DFT results

Ir₃Sn₄ intermetallic (space group R3̄m, no. 166) by r2SCAN meta-GGA => intensity reflection coefficient at 450 nm 42 %, intensity reflection coefficient at 550 nm 47 %, intensity reflection coefficient at 633 nm 49 %, intensity reflection coefficient at 650 nm 49 %
Zr₅CuSn₃ intermetallic (space group P6₃/mcm, no. 193) by r2SCAN meta-GGA => intensity reflection coefficient at 450 nm 45 %, intensity reflection coefficient at 550 nm 48 %, intensity reflection coefficient at 633 nm 47 %, intensity reflection coefficient at 650 nm 46 %
lanthanum yttrium gold silicide (LaYAuSi₃) (space group Fmmm, no. 69) by r2SCAN meta-GGA => intensity reflection coefficient at 450 nm 44 %, intensity reflection coefficient at 550 nm 49 %, intensity reflection coefficient at 633 nm 50 %, intensity reflection coefficient at 650 nm 50 %
LaIrPd₂Al₄ intermetallic (space group R3̄m, no. 166) by r2SCAN meta-GGA => intensity reflection coefficient at 450 nm 44 %, intensity reflection coefficient at 550 nm 51 %, intensity reflection coefficient at 633 nm 51 %, intensity reflection coefficient at 650 nm 52 %
tantalum rhodium sulfide (Ta₂RhS₆) (space group C2/m, no. 12) by r²SCAN+rVV10 => intensity reflection coefficient at 450 nm 32 %, intensity reflection coefficient at 550 nm 32 %, intensity reflection coefficient at 633 nm 31 %, intensity reflection coefficient at 650 nm 31 %
cobalt palladium antimonide (CoPdSb₄) (space group P2/m, no. 10) by r2SCAN meta-GGA => intensity reflection coefficient at 450 nm 59 %, intensity reflection coefficient at 550 nm 58 %, intensity reflection coefficient at 633 nm 61 %, intensity reflection coefficient at 650 nm 60 %
Ga5Al2 (space group C2/c) by r2SCAN meta-GGA => intensity reflection coefficient at 450 nm 86 %, intensity reflection coefficient at 550 nm 83 %, intensity reflection coefficient at 633 nm 82 %, intensity reflection coefficient at 650 nm 82 %
SmPd2Ge2 (space group I4/mmm) by r2SCAN meta-GGA => intensity reflection coefficient at 450 nm 37 %, intensity reflection coefficient at 550 nm 42 %, intensity reflection coefficient at 633 nm 53 %, intensity reflection coefficient at 650 nm 55 %
Y3CuGe3 (space group C2/m) by r2SCAN meta-GGA => intensity reflection coefficient at 450 nm 45 %, intensity reflection coefficient at 550 nm 47 %, intensity reflection coefficient at 633 nm 47 %, intensity reflection coefficient at 650 nm 47 %
YCu₄Au intermetallic (space group F4̄3m, no. 216) by r2SCAN meta-GGA => intensity reflection coefficient at 450 nm 54 %, intensity reflection coefficient at 550 nm 53 %, intensity reflection coefficient at 633 nm 41 %, intensity reflection coefficient at 650 nm 40 %
LaCu₁₀In intermetallic (space group Pmmm, no. 47) by r2SCAN meta-GGA => intensity reflection coefficient at 450 nm 57 %, intensity reflection coefficient at 550 nm 60 %, intensity reflection coefficient at 633 nm 68 %, intensity reflection coefficient at 650 nm 69 %
zirconium iridium silicide (ZrIrSi) (space group Pnma, no. 62) by r2SCAN meta-GGA => intensity reflection coefficient at 450 nm 46 %, intensity reflection coefficient at 550 nm 48 %, intensity reflection coefficient at 633 nm 51 %, intensity reflection coefficient at 650 nm 52 %
TiVGaN (space group P-3m1) by r2SCAN meta-GGA => intensity reflection coefficient at 450 nm 50 %, intensity reflection coefficient at 550 nm 52 %, intensity reflection coefficient at 633 nm 55 %, intensity reflection coefficient at 650 nm 54 %
yttrium copper germanide (Y₂CuGe₄) (space group Amm2, no. 38) by r2SCAN meta-GGA => intensity reflection coefficient at 450 nm 52 %, intensity reflection coefficient at 550 nm 56 %, intensity reflection coefficient at 633 nm 57 %, intensity reflection coefficient at 650 nm 57 %
Ca₂MgPd₄Ga₃ intermetallic (space group P4̄m2, no. 115) by r2SCAN meta-GGA => intensity reflection coefficient at 450 nm 58 %, intensity reflection coefficient at 550 nm 69 %, intensity reflection coefficient at 633 nm 72 %, intensity reflection coefficient at 650 nm 72 %
NbPdGa intermetallic (space group I4mm, no. 107) by r2SCAN meta-GGA => intensity reflection coefficient at 450 nm 49 %, intensity reflection coefficient at 550 nm 52 %, intensity reflection coefficient at 633 nm 53 %, intensity reflection coefficient at 650 nm 53 %
calcium nickel silver arsenide (Ca₂Ni₃AgAs₄) (space group P4̄m2, no. 115) by r2SCAN meta-GGA => intensity reflection coefficient at 450 nm 32 %, intensity reflection coefficient at 550 nm 40 %, intensity reflection coefficient at 633 nm 57 %, intensity reflection coefficient at 650 nm 59 %
scandium titanium boride (Sc₂TiB₆) (space group P6/mmm, no. 191) by r2SCAN meta-GGA => intensity reflection coefficient at 450 nm 45 %, intensity reflection coefficient at 550 nm 47 %, intensity reflection coefficient at 633 nm 41 %, intensity reflection coefficient at 650 nm 39 %
Nb₂Pt₉Zn intermetallic (space group P4/mmm, no. 123) by r2SCAN meta-GGA => intensity reflection coefficient at 450 nm 62 %, intensity reflection coefficient at 550 nm 60 %, intensity reflection coefficient at 633 nm 59 %, intensity reflection coefficient at 650 nm 59 %
V₃MoFe₂ intermetallic (space group P4/mmm, no. 123) by r2SCAN meta-GGA => intensity reflection coefficient at 450 nm 57 %, intensity reflection coefficient at 550 nm 57 %, intensity reflection coefficient at 633 nm 57 %, intensity reflection coefficient at 650 nm 57 %
RhPdPtSn (space group F-43m) by r2SCAN meta-GGA => intensity reflection coefficient at 450 nm 50 %, intensity reflection coefficient at 550 nm 56 %, intensity reflection coefficient at 633 nm 54 %, intensity reflection coefficient at 650 nm 54 %
Mg₅Pd₆In intermetallic (space group Immm, no. 71) by r2SCAN meta-GGA => intensity reflection coefficient at 450 nm 47 %, intensity reflection coefficient at 550 nm 61 %, intensity reflection coefficient at 633 nm 71 %, intensity reflection coefficient at 650 nm 73 %
ZrAuGe (space group Pnma) by r2SCAN meta-GGA => intensity reflection coefficient at 450 nm 50 %, intensity reflection coefficient at 550 nm 50 %, intensity reflection coefficient at 633 nm 51 %, intensity reflection coefficient at 650 nm 51 %
Sc₂Cu intermetallic (space group Cmcm, no. 63) by r2SCAN meta-GGA => intensity reflection coefficient at 450 nm 43 %, intensity reflection coefficient at 550 nm 50 %, intensity reflection coefficient at 633 nm 50 %, intensity reflection coefficient at 650 nm 51 %